Computed values

At the r²SCAN ΔSCF on r²SCAN+rVV10 geometries level, a surface Ti atom (bonded to 5 O, and to O of the adsorbate; 1.5 Å below the adsorbate-free surface's top heavy atom) beside the adsorbed product of the step O-H* + Ti(OMe)4 → O-Ti(OMe)3* + MeOH on anatase TiO2(001) hydroxylated to 4.7 terminal OH groups/nm² (coverage 0.78 × 10¹⁴ cm⁻²) (remark: its lab check passed, but had no case like this; the real surface's full reconstruction is left out; the product may have lower forms; less sure for a transition metal in a compound) shows a Ti 2p3/2 BE shift from the substrate signal of -0.11 eV, a ΔBE_initial(Ti 2p3/2) vs. substrate peak of -0.14 eV and a relaxation contribution to the Ti 2p3/2 chemical shift with respect to the substrate peak of 0.03 eV.